* wurtzite ZnO with Al on 4.17% of the cation sites and compensating vacancies on 2.08% of the cation sites, stress-free, one quasi-random Zn45Al2O48 cell, uniform polarization reversal through the layered hexagonal structure: PBEsol spontaneous polarization (half the charge switched along c) 85.6 μC/cm²